First-principles data

Compound & Space group & System & Theory & Remark & m$_{e}$* [mₑ] \\
\hline
InGa$_{2}$BN$_{4}$ & P3m1 & - & PBE & - & 0.19 \\
Li$_{4}$CaB$_{2}$O$_{6}$ & Pnnm & (100) plane strained biaxially by +3% & PBE & - & 0.61 \\
BiSbSe$_{2}$Te & R3m & - & LDA & doubtful: the gap is so narrow that the bands may be inverted & 0.10 \\
Sn$_{2}$SSe$_{3}$ & P$\bar{3}$m1 & - & PBE+D3 & - & 0.32 \\
rhombohedral Al$_2$GaInO$_6$ & R3 & - & PBE+D3(BJ) & - & 0.30 \\
Cd$_{5}$Pb$_{3}$Te$_{8}$ & Cm & in the unit cell of Cd$_{5}$Hg$_{3}$Te$_{8}$ & PBE+D3 & - & 0.30 \\
beta-HGaO$_{2}$ & - & - & r2SCAN & - & 0.31 \\
In2Si2O7 & C2/m & - & PBE & - & 0.35 \\